DFT results

Crystal  Symmetry  Theory  Result
tetragonal CaZr2Rh3  No. 123  r²SCAN  states at the Fermi level 0.52 per eV per atom
Sm2Be2GeO7  P-421m  r²SCAN  electrons per atom (filled shells, O 2p) 5.0; band centre from the valence band top (filled shells, O 2p) -2.03 eV
tetragonal Ca2AgGe  No. 123  r²SCAN  unscreened plasma energy of free electrons 5.22 eV; least unscreened plasma energy over polarisations 2.58 eV; lowest plasmon 11.40 eV; plasmonic quality −ε1/ε2 at 633 nm 0.36; sunlight absorbed by an opaque piece 31 %; daylight through a 10 nm film 36 %
orthorhombic ScZr6Co2  No. 71  r²SCAN  colour CIELAB (L*) 80; colour CIELAB (a*) -1; colour CIELAB (b*) 1; colour CIELAB (C*) 1
monoclinic Rb2NaUI6  No. 14  r2SCAN+U  other spins edge below the valence band top 1.59 eV; other spins edge above the conduction band bottom 0.59 eV
trigonal KNaTiBr6  No. 149  r2SCAN+rVV10  quadrupole coupling size (Na) 0.607 MHz; highest NQR line (Na) 0.304 MHz; field gradient Vzz (Ti) -0.32 ×10²¹ V/m²; field gradient's asymmetry (Ti) 0.00; quadrupole coupling size (Ti) 1.89 MHz; highest NQR line (Ti) 0.406 MHz
orthorhombic RbCaZrF7  No. 63  r²SCAN  mean electron mass 16.00 m_e
orthorhombic Ca4PbBiF  No. 63  r2SCAN+rVV10  mean Bader charge (Ca) 1.38 e; mean Bader charge (Pb) -2.49 e; mean Bader charge (Bi) -2.11 e; mean Bader charge (F) -0.93 e
monoclinic Hf2PdSi2  No. 12  r²SCAN  states at Fermi level with spin-orbit coupling 0.39 per eV per atom
trigonal LiYb3Cd2  No. 164  r²SCAN  mean Bader basin volume (Li) 4.2 Å³; mean Bader basin volume (Yb) 23.2 Å³; mean Bader basin volume (Cd) 42.8 Å³
KAlW2O8  P-3m1  r²SCAN  electrons per atom (filled shells, O 2p) 4.9; band centre from the valence band top (filled shells, O 2p) -2.09 eV
Cr3Nb5Se20  Pm  r2SCAN+rVV10  net moment 0.3 μB/atom
LiDyW2O8  P2/c  r²SCAN  mean Bader basin volume (Li) 3.4 Å³; mean Bader basin volume (Dy) 13.3 Å³; mean Bader basin volume (W) 9.0 Å³; mean Bader basin volume (O) 13.8 Å³
orthorhombic CrPd2Si3  No. 26  r²SCAN  plasma frequency 2.66 eV; rms Fermi velocity 4.45 ×10⁵ m/s; resistivity times mean free path 34.6 ×10⁻¹⁶ Ω m²; lowest plasma frequency 1.57 eV; highest plasma frequency 3.56 eV; resistivity times mean free path along best axis 22.7 ×10⁻¹⁶ Ω m²
tetragonal BaPt2In2  No. 139  r²SCAN  field gradient Vzz (Ba) 9.81 ×10²¹ V/m²; field gradient's asymmetry (Ba) 0.00; quadrupole coupling size (Ba) 56.0 MHz; highest NQR line (Ba) 28.0 MHz
orthorhombic Pd14AuAl  No. 38  r²SCAN  energy of formation -0.1 eV/atom
tetragonal LaPaV2O8  No. 82  r²SCAN  electron mass (in the ab plane) 3.9 m_e; electron mass (along c) 5.1 m_e
ScNi2Zn  I4/mmm  r²SCAN  volume 13 Å³/atom
tetragonal SrAu2Sn2  No. 129  r²SCAN  volume 25 Å³/atom
trigonal Zn7Ga4Al  No. 164  r²SCAN  volume 16 Å³/atom
monoclinic BaBiAlO4  No. 11  r²SCAN  distance to the next valence band 0.00 eV
hexagonal ordered NiSn0.5Ge0.5  No. 187  r²SCAN  electrons per atom (filled shells, Ge 4s) 1.6; band centre from the Fermi level (filled shells, Ge 4s) -8.65 eV; electrons per atom (filled shells, Ge 4p) 2.9; band centre from the Fermi level (filled shells, Ge 4p) -3.46 eV
tetragonal Rb4Ca3Cl10  No. 139  r2SCAN+rVV10  hole mass (in the ab plane) 5.1 m_e; hole mass (along c) 5.0 m_e
tetragonal CaThV2O8  No. 119  r2SCAN shifted to the HSE06 gap  refractive index at long wavelengths 2.02; electronic permittivity 4.06; refractive index at 589 nm 2.07; birefringence at long wavelengths 0.167; birefringence at 589 nm 0.182; Abbe number 27